DFT results

B3LYP-D4/C-PCM with no outer waters gives the aqueous species Co(C2H4NO2)3⁻ (octahedral, quartet, ligand bound by 3 amine N and 3 carboxyl O; ligand, in any protonation state: glycinate) a shortest Co–O(carboxyl) bond length of 2.124 Å, a largest distance from Co to a coordinated carboxyl O atom of 2.129 Å, a minimum Co–N(amine) bond distance of 2.166 Å and a longest Co–N(amine) bond length of 2.174 Å.